At the r2SCAN meta-GGA level, Cd1 Cu2 Ge1 S2 Se2 (C2) shows a rigidity modulus of 27 GPa and a Young's modulus of 72 GPa.
According to r2SCAN meta-GGA, In1 Pd2 Te1 (P-6m2) has a rigidity modulus of 29 GPa and a Young's modulus of 80 GPa.
At the r2SCAN meta-GGA level, Zn4TeSe3 (R3m) shows a rigidity modulus of 29 GPa and a Young's modulus of 74 GPa.
According to r2SCAN+rVV10, Hg2CdSe3 (Cc) has a rigidity modulus of 13 GPa and a Young's modulus of 36 GPa.
According to r2SCAN+rVV10, Bi1 In1 O2 (P6_3/mmc) has a rigidity modulus of 42 GPa and a Young's modulus of 113 GPa.
According to r2SCAN meta-GGA, Fe1 Mn1 Si2 (P2_1) has a rigidity modulus of 119 GPa and a Young's modulus of 295 GPa.
At the r2SCAN+U level, Co1 O4 Pr1 Sr1 (I4mm) shows a rigidity modulus of 99 GPa and a Young's modulus of 248 GPa.
According to r2SCAN+rVV10, cesium silver antimony bromide double perovskite has a rigidity modulus of 12 GPa and a Young's modulus of 31 GPa.
According to r2SCAN meta-GGA, Ag5 La1 Sc4 (P4/mmm) has a rigidity modulus of 31 GPa and a Young's modulus of 82 GPa.
At the r2SCAN meta-GGA level, Co2 In5 Sc2 Zr2 (P2/m) shows a rigidity modulus of 48 GPa and a Young's modulus of 121 GPa.
At the r2SCAN meta-GGA level, smithsonite (zinc carbonate) (R-3c) shows a rigidity modulus of 58 GPa and a Young's modulus of 153 GPa.
According to r2SCAN meta-GGA, ScZrOs2 (Fm-3m) has a rigidity modulus of 99 GPa and a Young's modulus of 254 GPa.
At the r2SCAN meta-GGA level, Al1 Er2 Fe3 (R-3m) shows a rigidity modulus of 59 GPa and a Young's modulus of 145 GPa.
According to r2SCAN+U, Cu1 Gd1 O2 (R-3m) has a rigidity modulus of 32 GPa and a Young's modulus of 89 GPa.
At the r2SCAN+rVV10 level, O4 Sn1 Ti1 (Cmmm) shows a rigidity modulus of 108 GPa and a Young's modulus of 279 GPa.
According to r2SCAN meta-GGA, Ag1 Gd1 Sn1 (P6_3mc) has a rigidity modulus of 44 GPa and a Young's modulus of 111 GPa.